Computed values

the splitting in aqueous solution, by the F⁻ anion with the NH₄⁺ cation, of the Si–N bond in the Si(OH)F₂-NHSiH₃ cluster used to model silicon nitride (3 more waters included explicitly, 1 mol dm⁻³ etchant with its components already associated, proceeds associatively) was studied in LC-ωPBE-D3(BJ)/SMD//B3LYP-D4 (remark: this method missed its lab check), where its G(reactant complex) − G(separated reactants) at 25 °C equals 16.8 kJ mol⁻¹, its ΔG_TS1 relative to the sum of the isolated reactants (Si–F bond making, T = 25 °C) equals 25.7 kJ mol⁻¹, its Gibbs energy change from the separated reactants to the first intermediate (adduct) at 25 °C equals -10.7 kJ mol⁻¹, its free energy of the second transition state (2 hydrogen transfers) with respect to the isolated reactants at 25 °C equals 33.0 kJ mol⁻¹, its G(INT2, adduct) − G(separated reactants) at 25 °C equals 15.2 kJ mol⁻¹ and its G_rel of the 3rd intermediate (adduct, T = 25 °C, zero at isolated reactants) equals 19.4 kJ mol⁻¹.
A C atom (bonded to 3 H and C; one of 2 alike) of intact adsorbed AlMe2(OiPr) on pristine MgO (100) facet (adsorption density 0.71 nm⁻²) was studied in HSE06 ΔSCF on r²SCAN+rVV10 geometries (remark: not checked against measurements), where its C 1s XPS chemical shift vs. C bonded to 3 H and one C in gaseous Me2Al(OiPr) equals -1.00 eV.
An O atom (bonded to 2 In and 1 Ga; 2.44 Å from the defect) (the lower in coupling of 2 such) at interstitial H (charge -1; as H on metal; nearest metals In at 2.0 Å, In at 2.1 Å, In at 2.1 Å, In at 2.4 Å and In at 4.0 Å) in amorphous In-Ga oxide (In:Ga = 3:1) was studied in LAK on r²SCAN geometries (remark: such values missed their lab check; a learned potential made the glass; usually not the lowest form at this charge), where its electric quadrupole coupling constant C_Q of the O-17 nucleus equals 4.40 MHz.
Within r²SCAN+rVV10//rev-vdW-DF2, the reaction Ni(CH2CHCH2)(Cp)* → Ni(CH2CHCH2)* + (Cp)* on Ni-terminated δ-Ni2Si(100) (axes b < a < c) precovered with 22.9 Ni per nm² (surface cell area 1.05 nm²) (remark: the same calculation in rev-vdW-DF2 missed its lab check on clean surfaces' barriers; may include the slab's own magnetism; the program warned about an electronic state; it binds differently on the clean surface) is found to have a transition-state destabilization relative to the clean surface, both energies referenced to the gas (positive = less stable) of -0.62 eV.
O₂ on clean GaSb(110) (undissociated, 0.63 molecules/nm²) was studied in r²SCAN+rVV10 (remark: a bond of the surface opens), where its net atoms-in-molecules (Bader) charge on the adsorbate equals -1.46 e, its change in vacuum level on adsorption equals -0.05 eV and its absolute value of the Hirshfeld magnetic moment on the adsorbate equals 0.00 Bohr magnetons.
An O atom (bonded to 4 Zn; 3.28 Å from the defect) at an O vacancy holding one H (charge +1; as H on metal; the missing O was bonded to 1 In and 3 Zn; nearest metals Zn at 2.0 Å, Zn at 2.2 Å, In at 2.6 Å, Zn at 2.7 Å and Zn at 3.2 Å) in amorphous In-Zn-O with In:Zn = 1:5 was studied in r²SCAN (remark: not checked against measurements; a learned potential made the glass; without the cell's charged background, about 0.2 eV higher per unit of positive charge; with the core hole its sign may differ), where its initial-state O 1s core-level binding energy shift relative to the O average in the defect-free film equals -0.57 eV and its O 1s binding energy shift without final-state effects, relative to the same atom in the absence of the defect equals 0.06 eV.
The band of the torsion of CH3 bonded to Al (one mode per cell) at the reacting site after the step O-SiMe3* + Al2Me6 → O-Al2Me5* + SiMe4 (earlier: SiMe3(NMe2) binds at O-H and loses NMe2 as HNMe2) on hydroxylated α-Al₂O₃(0001) surface with 15.3 bridging OH groups per nm² (cell area 1.4 nm²) was studied in rev-vdW-DF2 (remark: not checked against measurements; the product may have lower forms; less sure, as it couples to atoms that were held), where its per-cell infrared absorption intensity for light polarized normal to the surface equals 6.6 km/mol.
B interstitial at the (111) coherent twin boundary in silver in Fm3̄m, No. 225 was studied in RPBE on rescaled r²SCAN geometries (VASP) (remark: not checked against measurements), where its ΔE_seg, most favourable site in the fault, negative values favouring segregation equals -0.043 eV.
The reaction Si-O + H2S → Si-SH + H-O of one molecule with one Si-O bond in methylated silica glass (SiCOH) with three Si atoms per methyl group (simulation cell Si₃₀C₁₀O₅₅H₃₀) (attack on the Si of an SiO4 unit at one 1.62 Å bond chosen for a low saddle point, leaving O shared by 2 Si with a bridging angle of 122°) was studied in r²SCAN on r²SCAN+rVV10 geometries (remark: barely checked against measurements; the glass is a bond-switching model; probably about 0.2 eV too low, to judge by coupled cluster on molecules), where its energy of the activated complex relative to the free gas and the bare glass equals 1.43 eV and its activation barrier ΔE‡ referenced to the molecule's most stable precursor state at the bond equals 1.65 eV.
Within one-shot HSE06 on r²SCAN+rVV10 orbitals and geometries, a wurtzite AlN (101̄0) slab model (space group P63mc, 6 cation layers, no substrate) (dopants in the surface cation layer: 1 Sc for Al in a bare 3×2 cell of 92 Å²) (remark: not checked against measurements; the k-mesh can miss a band edge) is found to have an E_vac − E_VBM at the surface closest to the dopants of 5.87 eV, an energy from the valence band maximum to the vacuum level at the far face of 6.45 eV, a dopant-side electron affinity of 2.08 eV, an electron affinity of the far surface of 2.65 eV and a calculated band gap (counting any surface states) of 3.8 eV.
One impact of a neutral 25 eV Ar atom on F-modified Si(100) (8.5 F nm⁻² added to the bare p(2×2) buckled-dimer reconstruction) (incidence along the surface normal, impact parameter 0.78 Å with respect to F at height 1.4 Å and 0.24 Å with respect to Si at depth 0.1 Å, surface temperature 0 K, depth counted downward from the top host atom) was studied in r²SCAN molecular dynamics (remark: one trajectory, not a mean), where its net potential-energy increase ΔEp after 487.1 fs equals 11.47 eV.
An O atom (bonded to 1 In and 2 Ga; to 2 In and 2 Ga without the defect; 2.97 Å from the defect) at an O vacancy holding one H (charge -1; as H on metal; the missing O was bonded to 1 In, 1 Ga and 1 Zn; nearest metals In at 1.9 Å, Ga at 2.0 Å, Zn at 2.4 Å, In at 2.5 Å and Ga at 3.0 Å) in amorphous In-Ga-Zn-O (In:Ga:Zn = 3:2:1) was studied in r²SCAN (remark: not checked against measurements; a learned potential made the glass; it may ionize in a larger cell; metals trap two of the electrons, and in HSE06 such forms are almost never as stable as charge +1; includes a lasting rearrangement of the glass; without the cell's charged background, about 0.2 eV higher per unit of positive charge; with the core hole its sign may differ), where its initial-state O 1s core-level binding energy shift relative to the O average in the defect-free film equals -0.16 eV and its O 1s binding energy shift without final-state effects, relative to the same atom in the absence of the defect equals -0.13 eV.
Within r²SCAN+rVV10, one Ar atom in amorphous GeSe (at one cell's bottleneck, in a ring of 10 Ge and 6 Se atoms, centred 2.32 Å from the nearest atom of the undisturbed glass, closest contact Ar to Se 2.97 Å, at the transition state) (remark: a learned potential made the glass; the top is approximate, as no saddle converged) is found to have a highest harmonic frequency from the guest-only partial Hessian of 190 1/cm and a 2nd highest harmonic frequency of the guest (host atoms fixed) of 160 1/cm.
the surface reaction SiHCl₃* → SiCl₃* + H* on the (110) face of CsCl-type RuSi with mixed Ru–Si termination and 16.5 preadsorbed Ru per nm² (surface cell area 0.97 nm²) was studied in rev-vdW-DF2 (remark: this method missed its lab check on clean surfaces' barriers; the program warned about an electronic state; an adsorbed state may be short-lived; it may split as it lands; the saddle is mainly another motion than the bond's breaking), where its transition-state energy relative to the adsorbed reactant equals 0.12 eV.
Within harmonic transition-state theory on optB88-vdW//rev-vdW-DF2, hydrogen transfer from adsorbed SiHBr₂ to the Si-terminated HfSi(210) surface (b < c < a setting) to form adsorbed SiBr₂ (remark: the same calculation in rev-vdW-DF2 missed its lab check on barriers) is found to have a log10(kf/s⁻¹) at 200 °C of 3.6, a log10(kf/s⁻¹) at 300 °C of 5.3, a log10(kf/s⁻¹) at 400 °C of 6.5 and a log10 of the site-normalized backward rate constant in s⁻¹ at unit coverages, 300 °C of 6.6.
Within r²SCAN-D4/SMD//B3LYP-D4, the Ge-Ge bond oxidation of GeH₂(OH)-GeH₃ (germanium cluster model) by H₂O₂ with F⁻ in aqueous solution (+3 explicit H2O, [preassociated etchant] = 1 M, one-step oxidation) (remark: this method missed its lab check) is found to have a G(reactant complex) − G(separated reactants) at 25 °C of 6.0 kJ mol⁻¹, a Gibbs energy of the transition state relative to the separated reactants (2 Ge-O bonds form, Ge-Ge breaks, O-O breaks and H transfer, 25 °C) of 88.1 kJ mol⁻¹ and a Gibbs free energy change from the separated reactants to the product complex at 25 °C of -350.8 kJ mol⁻¹.
N-vacancy defect near the interface between Si₃N₄ and GaN(11̄00) (depth in GaN = 0.5 Å relative to interface 2, first-shell neighbours 3×Ga, 1×Si) was studied in r²SCAN (remark: one site in one model; the same calculation in HSE06 missed its lab check), where its ε(+1/0) − E_VBM, GaN equals 1.77 eV and its ε(0/-1) − E_VBM, GaN equals 1.90 eV.
Within r²SCAN+rVV10, the reaction Si-N + HBr → Si-Br + H-N of one molecule with one Si-N bond in a-Hf₂Si₂O₅N₂ (at one 1.78 Å bond picked for a low transition state, with the attacked Si bonded to 2 O and 2 N, and the leaving N to 1 Si and 3 Hf at angles of 98°, 112° and 136° to the bond, with the molecule beside it, before it reacts) (remark: a learned potential made the glass; other bonds change too) is found to have a Bader charge on the attacked Si atom of 3.15 e, a q_Bader(leaving N) of -1.99 e, a partial charge (Bader) on the molecule's Br of -0.20 e and a q_Bader(transferred H) of 0.24 e.
SnO₂ (tetragonal, P42/mnm) with 2.08% Pb occupancy of the Sn site (5.7×10²⁰ cm⁻³) (neutral dopants arranged periodically, fixed undoped r2SCAN cell, without spin-orbit interaction) was studied in TASK on r²SCAN geometries (remark: not checked against measurements), where its doped-to-undoped conduction band velocity ratio at the filling level for one electron per dopant, corrected for supercell band folding equals 0.89, its spectral weight of the unfolded conduction band at the level corresponding to one electron per dopant equals 73 %, its Pb-derived fraction of the conduction band (CB) at the nominal Fermi level for one electron per impurity equals 17 % and its replaced-atom character of the undoped conduction band at the energy corresponding to a filling of one electron per dopant equals 1.2 %.
Within r²SCAN ΔSCF on r²SCAN+rVV10 geometries, a surface Zn atom (bonded to 3 O and 2 F; 1.4 Å below the adsorbate-free surface's top heavy atom) beside intact adsorbed aniline on fluorinated wurtzite ZnO(101̄0) with 11.9 F per nm² (adsorption density 0.75 nm⁻²) (remark: its lab check passed, but had no case like this; the surface is metastable, as it has a lower form; its calibration, in a metal, may not carry over; a bond of the surface opens) is found to have an EB(Zn 2p3/2) (adsorbate-free surface E_vac = 0, calibrated to one experimental line) of 1028.06 eV.
Within LAK on r²SCAN geometries, a Zn atom (with a share of the trapped electrons; neighbours O at 1.87 Å; nearest metal Zn at 2.45 Å; 3.75 Å from the defect) at an O vacancy holding one H (charge -1; as H on metal; the missing O was bonded to 2 Ga and 1 Zn; nearest metals Ga at 1.6 Å, Zn at 2.0 Å, Ga at 2.9 Å, Zn at 3.0 Å and Zn at 3.3 Å) in amorphous Ga-Zn-O with Ga:Zn = 1:5 (remark: such values missed their lab check; a learned potential made the glass; metals trap two of the electrons, and in HSE06 such forms are almost never as stable as charge +1) is found to have a ⁶⁷Zn quadrupole coupling constant (C_Q) of -51.1 MHz and a η (EFG) of 0.10.
The etch step (*Ge)2(*GeH)Ge(OH) + H2O(g) → (*Ge)(*GeH)Ge(OH)2 + *GeH (H2O breaking the Ge-Ge back bond) on slab of Ge(100)-(2×1) with one OH and one H bonded to every dimer, OH lining one side of the row and H the other (at the Ge coordinated before reaction to one O (1.80 Å) and three Ge (2.44, 2.45, 2.52 Å), the 2.45 Å bond breaking, 1.28 nm² cell) was studied in rev-vdW-DF2//r²SCAN+rVV10 (remark: r2SCAN+rVV10 missed its lab check on barriers), where its reaction barrier measured from the adsorbed initial state equals 1.60 eV, its barrier height relative to the separated reactants equals 0.90 eV and its backward activation energy Ea,b equals 0.70 eV.
Within ωB97X-D3(BJ), the activated complex through which Mo(CH₂CHCH₂)₄ and Al(CH₃)₃ exchange ligands in the gas phase to form Mo(CH₂CHCH₂)₃(CH₃) and Al(CH₂CHCH₂)(CH₃)₂ (singlet pathway) is found to have an imaginary frequency magnitude of 436 1/cm and a sum of Hirshfeld atomic charges Σq over the fragment from reactant 1 of 0.15 e.
Within r²SCAN+rVV10, a loss peak (mostly the antisymmetric Si-O stretch of O bonded to two Si) in the infrared difference spectrum (after less before, reacting groups only, field normal to the surface, 20 cm-1 line width) of the step O-SiMe3* + SiCl4 → O-SiCl3* + SiMe3Cl (earlier: SiMe3(NMe2) binds at O-H and loses NMe2 as HNMe2) on hydroxylated α-cristobalite SiO₂(101) (single silanols, 4.9 OH/nm²) (cell area 1.6 nm²) (remark: not checked against measurements; the product may have lower forms) is found to have an equivalent single-line IR intensity of the bleach (peak-height basis, per cell) of 350 km/mol.